Compound, Space group, measured, Functional, Remark, Energy of formation [eV per atom]
MoP, Pnma, -, r2SCAN, -, -0.61
NiSb₂, Pa3̄, "NiSb2 (ε, Pnnm): formation enthalpy -74.1 kJ/mol", LDA, doubtful: it includes the strain energy of another functional's geometry, -0.21
TiVSnS₆, R3, -, PET-OMat-S (machine-learned potential), doubtful: it includes the strain energy of another functional's geometry, -0.74
Au₃In₄Sn₂, I4̄m2, -, r2SCAN+SOC, doubtful: it includes the strain energy of another functional's geometry, -0.25
Ag₄Hg₂SiGeS₈, Pm, -, MS0, doubtful: it includes the strain energy of another functional's geometry, -0.28
Zr₂AuAl₂, C2/m, -, rev-vdW-DF2, -, -0.60
Ir₄PbGe₃, Pm, -, PBEsol, -, -0.13
InGa₃S₄, Cm, -, r2SCAN+D3(BJ), -, -0.78